Simulation summary

amorphous W4N with one added Bi atom, relaxed from the largest voids, mean over sites; r2SCAN meta-GGA (remark: a learned potential made the glass); QB(Bi) at the TS of the lowest-Ea hop -0.09 e; atoms-in-molecules (AIM) volume of Bi at the saddle of the easiest diffusion jump 20.9 Å³; on-site magnetic moment of bismuth at the saddle point of the lowest-activation-energy hop 0 μB; d_min(Bi–X), X = any atom, at the lowest-energy-barrier saddle point 2.60 Å
amorphous ZrB2 with one added Bi atom, relaxed from the largest voids, mean over sites; r2SCAN meta-GGA (remark: a learned potential made the glass); QB(Bi) at the TS of the lowest-Ea hop -0.50 e; atoms-in-molecules (AIM) volume of Bi at the saddle of the easiest diffusion jump 25.7 Å³; on-site magnetic moment of bismuth at the saddle point of the lowest-activation-energy hop 0 μB; d_min(Bi–X), X = any atom, at the lowest-energy-barrier saddle point 2.33 Å
substitutional bismuth on an tantalum site in a-Ta50N32O18, mean over sites; r2SCAN meta-GGA (remark: a learned potential made the glass); net Bader charge of Bi -0.03 e; volume enclosed by the zero-flux surfaces around Bi 21.4 Å³; atomic magnetic moment of Bi 0 μB; distance between Bi and the closest atom 2.49 Å
amorphous Ni50Zr50 with one added Bi atom, relaxed from the largest voids, mean over sites; r2SCAN meta-GGA (remark: a learned potential made the glass); QB(Bi) at the TS of the lowest-Ea hop -0.97 e; atoms-in-molecules (AIM) volume of Bi at the saddle of the easiest diffusion jump 27.9 Å³; on-site magnetic moment of bismuth at the saddle point of the lowest-activation-energy hop 0 μB; d_min(Bi–X), X = any atom, at the lowest-energy-barrier saddle point 2.60 Å
Cu in Fm-3m, vacancy-assisted bismuth migration, on Cu's site, paired with a vacancy of Cu; r2SCAN meta-GGA; Bader charge of Bi in the lowest-energy configuration 0.19 e; magnetic moment of the bismuth atom in the minimum-energy configuration 0 μB; ΔV_rel (ground state) 11.4 Å³; closest Bi-Cu contact in the lowest-energy structure 2.59 Å